r²SCAN gives monoclinic Cd<sub>2</sub>AuGaO<sub>4</sub> (C2/m, monoclinic) a net magnetic moment of 0.00 μB per atom.
r²SCAN+U predicts that rhombohedral Sr<sub>3</sub>PbNiO<sub>6</sub> (R-3c, rhombohedral) has a net magnetic moment of 0.00 μB per atom.
r²SCAN+rVV10 predicts that NaTiCl4 (P21/c) (remark: the magnetic order is undecided) has a net magnetic moment of 0.17 μB per atom.
r²SCAN+rVV10 gives trigonal Rb<sub>2</sub>NaRhBr<sub>6</sub> (P-3m1, trigonal) a net magnetic moment of 0.00 μB per atom.
r²SCAN predicts that Na2BiRuO6 (R-3) has a net magnetic moment of 0.00 μB per atom.
r²SCAN predicts that tetragonal ScZr<sub>3</sub>As<sub>4</sub> (P4/mmm, tetragonal) has a net magnetic moment of 0.00 μB per atom.
r²SCAN predicts that monoclinic LaTiNbO<sub>6</sub> (C2, monoclinic) has a net magnetic moment of 0.00 μB per atom.
r²SCAN predicts that cubic Pa<sub>2</sub>Rh<sub>6</sub>B (Fm-3m, cubic) has a net magnetic moment of 0.00 μB per atom.